{"compound": "Cu4 Ga3 La2 Sn1", "space_group": "P-4m2, #115", "method": "r²SCAN", "interband ε2 (3 eV)": 8.8, "interband ε2 (5 eV)": 8.1}
{"compound": "MgZr2Pd2Zn2", "space_group": "C2/m", "method": "r²SCAN", "interband ε2 (3 eV)": 9.3, "interband ε2 (5 eV)": 9.8}
{"compound": "Au8 Ca1 Sn2", "space_group": "Immm, #71", "method": "r²SCAN", "interband ε2 (3 eV)": 8.3, "interband ε2 (5 eV)": 4.6}
{"compound": "Y3Mg2Au4", "space_group": "Amm2", "method": "r²SCAN", "interband ε2 (3 eV)": 7.0, "interband ε2 (5 eV)": 6.2}